Calculations on N(CH3)3 adsorbed on the Al/Rh-terminated RhAl(110) surface with rev-vdW-DF2 yield a minimum bond length from adsorbed-species nitrogen to surface aluminum of 2.20 Å and a r(C–N) within the adsorbate of 1.48 Å.
Calculations on a two-atom system of uncharged Kr and Xe in free space (lowest-lying state found, unrestricted orbitals) with scalar-relativistic r2SCAN yield an expectation value of the S² operator with the atoms 3.5 Å apart of 0.00 and an expectation value of the S² operator with the atoms 3.75 Å apart of 0.00.
With ωB97M-V//PBE0-D3(BJ), we obtain for the gas-phase reaction AsMe3 → AsMe2 + Me a bond dissociation enthalpy (BDE) at 298 K of 271.2 kJ/mol, a reaction Gibbs free energy at 298 K and 1 bar of 221 kJ/mol, a reaction Gibbs free energy at 500 K and 1 bar of 187 kJ/mol and a reaction Gibbs free energy at 700 K and 1 bar of 153 kJ/mol.
Calculations on a two-atom system of uncharged C and Te in free space (lowest-lying state found, unrestricted orbitals) with scalar-relativistic ωB97M-V (remark: unlike r2SCAN's) yield a net unpaired electron count at an internuclear distance of 1 Å of 0.00.
Calculations on an H atom (of a hydroxyl; nearest O at 0.976 and 2.17 Å; its O has In at 2.17 Å (which has 6 O), In at 2.37 Å (6 O), In at 2.45 Å (5 O)) at an O vacancy holding two H (charge +2; as one H on metal and a hydroxyl; the missing O was bonded to 4 In; nearest metals In at 2.0 Å, In at 2.3 Å, In at 2.4 Å, In at 3.0 Å and In at 3.7 Å) in amorphous In2O3 (a-In2O3) with r2SCAN meta-GGA (remark: such values missed their lab check, which had only other elements; a learned potential made the glass) yield a ²H NMR quadrupolar coupling parameter C_Q of 0.265 MHz and an electric field gradient asymmetry parameter of 0.05.
Calculations on H atom transfer from adsorbed AlH2 to the Al-terminated Al3Ti(110) surface, leaving AlH* with harmonic transition-state theory on rev-vdW-DF2 (remark: this method missed its lab check on barriers) yield a log10 k_fwd (s⁻¹) at 200 °C of 10.6, a log10 k_fwd (s⁻¹) at 300 °C of 11.1, a log10 k_fwd (s⁻¹) at 400 °C of 11.5 and a log10 of the site-normalized backward rate constant in s⁻¹ at unit coverages, 300 °C of 11.1.
Calculations on the reaction MoO2I2* → MoOI2* + O* on Si-terminated Mo5Si3(110) with rev-vdW-DF2 (remark: this method missed its lab check; it probably has a faster way to split) yield an activation energy (Ea) relative to the adsorbed reactant state of 0.31 eV and an ETS − E(gas-phase reactant) of -3.13 eV.
With RPBE, we obtain for the exchange of a solute Ru atom with a neighboring Ag vacancy in Ag (metallic silver) (space group Fm-3m, no. 225) (jump vector (0, 0.5, 0.5) in fractional coordinates, jump length 2.9 Å) (remark: not checked against measurements; sensitive to the k-points; not relaxed in its magnetic state) an energy barrier Eb of 0.89 eV.
With transition-state theory on rev-vdW-DF2//r2SCAN+rVV10, we obtain for the reaction O-H* + Ru(EtCp)2 → O-Ru(EtCp)* + EtCpH (Ru(EtCp)2 = bis(ethylcyclopentadienyl)ruthenium) at a full inhibitor layer of methanesulfonic acid (bound by MeSO3H + OH* → CH3SO3* + H2O; 3.4 per nm²) on amorphous SiO2 with 4.1×10¹⁴ OH/cm² (lateral cell area 1.45 nm², under 10 Pa of gas) (remark: not checked against measurements; a spectator ligand has slipped on or left its metal; one patch of a glass that a learned potential made; the slab has a lower form; with estimated vibrations) an Arrhenius activation energy of the reaction from the adsorbed state at 250 °C of 3.49 eV, a log10 of the first-order rate constant for reaction of the adsorbed species, in s⁻¹, at 250 °C of -22.5 and a log10 of the reactive uptake coefficient at 250 °C of -36.6.
Calculations on non-ferroelectric orthorhombic HfO2 with Pbcn symmetry (pinned to the (011) surface mesh of the polar phase at +3% biaxial strain, own lowest-energy film orientation) with HSE06 on r2SCAN+rVV10 geometries (remark: not checked against measurements) yield a shift of the highest occupied level from its position in the polar Pca2_1 film, using anion alignment of -0.24 eV and a conduction band edge relative to that of the polar Pca21 film, with levels aligned at the anions of -0.12 eV.
Calculations on gaseous Rh(O)H2 (name: dihydridooxorhodium) with ωB97M-V//ωB97X-D3(BJ) yield an E(cation, rearranged minimum) − E(cation, neutral geometry) of -0.98 eV and an E(anion//anion) − E(anion//neutral) of -0.13 eV.
With rev-vdW-DF2, we obtain for the surface reaction NH2(a) → NH(a) + H(a) on Mo(110) at a pre-existing NH coverage of 12.5 nm⁻² (in-plane cell area 1.12 nm²) (remark: the barrier may be too high, as the path starts above the reactants' lowest state) a stretched N-H bond length in the TS geometry (bond breaking) of 1.37 Å, a ν‡ (magnitude of the imaginary frequency, fixed slab) of 1311 1/cm, a total net Bader charge of the adsorbed species in the TS geometry of -0.77 e and a ZPE correction to Ea,fwd of -0.19 eV.
With optB88-vdW on rev-vdW-DF2 geometries, we obtain for an ordered monolayer of the aminosilane C14H16F17NSi (O-H* + R-SiMe2(NMe2) → O-SiMe2R* + HNMe2, R = 1H,1H,2H,2H-perfluorodecyl) on hydroxylated α-Al2O3(0001) (15.3 bridging OH/nm²) (surface density 2.04 molecules per nm², 2 in each cell) (remark: not checked against measurements) a monolayer formation energy per molecule from the uncoated substrate and the vapor (negative values favorable) of -1.51 eV.
Calculations on CCOH(ads) → CCO(ads) + H(ads) on the Ru(0001) surface with r2SCAN+rVV10//rev-vdW-DF2 (remark: the same calculation in rev-vdW-DF2 missed its lab check) yield an activation energy (Ea) relative to the adsorbed reactant state of 1.14 eV.
Calculations on gaseous Ru(CO)(N2)⁺ (quartet, cation of: carbonyl(dinitrogen)ruthenium) with PBE0-D3(BJ)//ωB97X-D3(BJ) yield a change in electronic energy from quartet to doublet of 0.23 eV.
Calculations on a free-standing α-PbO2-type (Pbcn) TiO2(100) slab with 4 cation layers (orientation given in the axes of a 4.5 × 5.5 × 4.9 Å cell, both faces clean) with one-shot HSE06 on r2SCAN+rVV10 orbitals and geometries (remark: not checked against measurements) yield a surface formation energy (mean of both faces) of 1.3 J/m2.
With optB88-vdW//rev-vdW-DF2, we obtain for Ir(s) growth from the gas-phase reactants IrH(CO)4 + 2 O2 with 4 CO2 and 1/2 H2 as gaseous by-products (remark: this method missed its lab check, putting depositions too far uphill) an electronic reaction energy ΔEr of -10.08 eV, a ΔrG at 200 °C, pi = 1 bar for every gas of -10.50 eV, a ΔrG at 300 °C, pi = 1 bar for every gas of -10.60 eV and a ΔrG at 400 °C, pi = 1 bar for every gas of -10.71 eV.
Calculations on a substitutional Pd impurity at the Si site (PdSi) in TiSi2 (titanium disilicide) (space group Fddd, no. 70) (lattice parameters ordered a < b < c) with r2SCAN + defect scattering theory (remark: not checked against measurements) yield a Δρ0,avg/c in the dilute limit of 31.2 μΩ cm per at.%, an a-axis residual resistivity per atomic percent in the dilute limit of 28.2 μΩ cm per at.%, a residual resistivity increase per at.% of defects along [010], dilute limit of 30.2 μΩ cm per at.% and a c-axis residual resistivity per atomic percent in the dilute limit of 35.2 μΩ cm per at.%.
With r2SCAN-D4/SMD//B3LYP-D4 with no outer waters, we obtain for the reaction [NbO(OH)4(H2O)]⁻ + C2H4O2 ⇌ [NbO(C2H3O2)(OH)3(H2O)]⁻ + H2O in aqueous solution (ligand, in any protonation state: acetate) (remark: not checked against measurements, and ωB97M-V/SMD's mean absolute error on binding constants is 8.1 log units) a log10 equilibrium constant (25 °C) of 5.9.
With r2SCAN ΔSCF, we obtain for a substitutional Hf impurity at the Zn site (HfZn) in ZnO (zinc monoxide) (charge +2, atom: Zn with 4 O at 1.93 to 2.09 Å, 3.3 Å from the defect) (remark: such values missed their lab check, which had only other elements) a Zn 2p BE shift vs. pristine crystal of 1.04 eV, an initial-state contribution to the Zn 2p core-level shift relative to the perfect crystal of 1.07 eV and a core-hole screening component of the zinc 2p XPS chemical shift vs. the defect-free crystal of -0.03 eV.
With r2SCAN meta-GGA, we obtain for an O atom (neighbours Zn at 2.05 Å (which has 4 O), Zn at 2.07 Å (4 O), In at 2.26 Å (6 O), In at 2.37 Å (6 O); 3.35 Å from the defect) at an O vacancy holding one H (charge -1; as H on metal; the missing O was bonded to 4 In; nearest metals In at 1.9 Å, In at 2.1 Å, In at 2.3 Å, In at 2.6 Å and Zn at 3.1 Å) in amorphous In-Zn mixed oxide with a molar In-to-Zn ratio of 1:1 (remark: not checked against measurements; a learned potential made the glass; it may ionize in a larger cell; metals trap two of the electrons, and in HSE06 such forms are almost never as stable as charge +1; without the cell's charged background, about 0.2 eV higher per unit of positive charge; with the core hole its sign may differ) an initial-state O 1s core-level binding energy shift relative to the O average in the defect-free film of -0.53 eV and a ΔEB(O 1s, initial state) with respect to the same site in the defect-free cell of -0.59 eV.
With r2SCAN+rVV10, we obtain for the (110) 180° DW in the tetragonal phase of PbTiO3 (with a and b clamped to SrTiO3) (remark: not checked against measurements) a calculated electronic band gap (of a single domain, on the supercell's k-mesh) of 2.0 eV, a calculated electronic band gap (with the walls, on the supercell's k-mesh) of 2.1 eV, a valence-band edge shift with respect to the single domain of -0.04 eV and a change in conduction band minimum from the single-domain value of -0.01 eV.
With r2SCAN meta-GGA, we obtain for a substitutional N impurity at the P site (NP) in InP (indium monophosphide) (most stable geometry for each charge state) a relaxation volume of the defect with charge 0 of -25.2 Å³, a slope of the defect formation energy versus biaxial strain in the (001) plane (tensile positive) for charge state 0 of 97 meV/% and a strain coefficient of the formation energy for uniaxial stress along [110], tension positive, charge state q = 0 of 48 meV/%.
Calculations on the gas-phase ion-pair formation e⁻ + AlH2(OSiMe3) → AlH2⁺ + OSiMe3⁻ + e⁻ with PBE0-D3(BJ)//ωB97X-D3(BJ) (remark: not checked against measurements) yield a thermodynamic threshold energy at 0 K of 9.99 eV.
Calculations on the reaction Al(N(CH3)2)(iPr-amd)* → Al(iPr-amd)* + N(CH3)2* on Al-terminated θ-CuAl2(001) (iPr-amd: N,N'-diisopropylacetamidinate) with rev-vdW-DF2 (remark: this method puts whole depositions too far uphill) yield a reaction energy E_rxn, non-interacting separate adsorbates of 0.44 eV.
Calculations on Al at the Σ3 symmetric tilt boundary with (111) boundary plane and [1-10] tilt axis in fcc Cu (most stable site, solute coverage of 1 atom per 0.66 nm²) with r2SCAN meta-GGA yield a shortest Al-Cu distance from the solute of 2.54 Å, a Bader charge of the Al solute of 1.75 e and a Voronoi cell volume of the Al solute of 11.6 Å³.
When Rh (Fm-3m) is measured, the work function is 4.6 eV (photoelectric). With LDA on rescaled PBEsol geometries, we obtain for the (221) face of Rh (metallic rhodium) (space group Fm-3m, no. 225) (vicinal to (111), no surface reconstruction) (remark: not checked against measurements) a work function φ of 5.2 eV.
With rev-vdW-DF2, we obtain for substitutional defect Au_Se in an unsupported InSe sheet one monolayer thick (remark: a lower bound, as the guest's own compounds aren't counted; not checked against measurements) a formation energy of the neutral defect, In-rich, relative to face-centred cubic Au of 1.62 eV and a formation energy of the neutral defect, Se-rich, relative to face-centred cubic Au of 2.51 eV.
Calculations on interstitial H in Zr (space group P63/mmc) (another low site, H next to 6 Zr, 2.27 Å from the nearest ideal Zr site) with PBEsol on rescaled r2SCAN geometries (remark: not checked against measurements) yield an energy relative to the most stable r2SCAN site (H with 4 Zr neighbors) excluding zero-point energy of 0.01 eV.
Calculations on the reaction SiClF3* → SiClF2* + F* on Ru/Si-terminated CsCl-type RuSi(110) with optB88-vdW//rev-vdW-DF2 (remark: the same calculation in rev-vdW-DF2 missed its lab check; the saddle is mainly another motion than the bond's breaking) yield an activation energy (Ea) relative to the adsorbed reactant state of 0.89 eV and an ETS − E(gas-phase reactant) of 0.54 eV.
Calculations on the gas-phase reaction HCl + SiH(OSiH3)3 → H2 + SiCl(OSiH3)3 (second reactant: a molecular model of a hydride; surface modeled: silica) with transition-state theory with Eckart tunneling on r2SCAN-D4//ωB97X-D3(BJ) (remark: not checked against measurements) yield a log₁₀[k∞(100 °C)/(cm³ molec⁻¹ s⁻¹)] of -29.9, a log₁₀[k∞(200 °C)/(cm³ molec⁻¹ s⁻¹)] of -26.3, a log₁₀[k∞(300 °C)/(cm³ molec⁻¹ s⁻¹)] of -24.0 and a log₁₀[k∞(400 °C)/(cm³ molec⁻¹ s⁻¹)] of -22.3.
Calculations on C on Zr's site in HfZrO4 (space group P21) (an ordered alloy) with r2SCAN with HSE06 band edges + a polaron self-interaction correction yield a no-phonon line energy for electron trapping by the defect in charge state +1 of 4.72 eV, a structural relaxation energy after a defect of charge +1 captures an electron of 1.17 eV, an average phonon energy ⟨ħω⟩ for electron trapping at a defect of charge +1 of 58 meV, a lower-bound Huang-Rhys factor for capture of an electron by the defect with charge +1 of 20.3, a classical electron capture barrier ΔEb (initial charge +1) of 2.69 eV and a PL band width W(300 K) for electron capture by the +1 state of 0.68 eV.